First-principles data

| Compound | Symmetry | Functional | Remark | Result |
|---|---|---|---|---|
| Zr2PdN | Cmcm | r2SCAN | - | average volume per atom 15 Å^3/atom |
| triclinic Ca2Hg3Zn2F10 | P-1 | r2SCAN with independent particles and HSE06's gap, where absorption reaches 1 per μm | by direct transitions alone, 0.32 eV above the indirect gap | photon energy at α = 1 × 10⁴ cm⁻¹ 3.35 eV |